Simulation summary

- AlCo4Zr [F-43m]: r2SCAN average Zr Bader charge 1.50 e, average Co Bader charge -0.62 e, average Al Bader charge 0.99 e